Simulation summary

According to GGA-PBEsol, KLiMgTe2 (P3m1) has a frequency of the lowest Γ-point optical mode (negative values denote imaginary frequencies) of 55.70 1/cm, a direction-averaged optical dielectric constant of 4.941, a directionally averaged long-wavelength refractive index of 2.223 and a signed birefringence (nε − nω) of -0.077.
According to r2SCAN meta-GGA, CaPtIn2 (Cmcm) has an atomic volume of 22.7 Å³/atom.